Simulation summary

- Ta2PdSi2 in Immm, orthorhombic: DFT-PBEsol elastic Debye temperature 422.7 K
- SrGe2P2 in C2/m, monoclinic: rVV10 volume 23 Å³/atom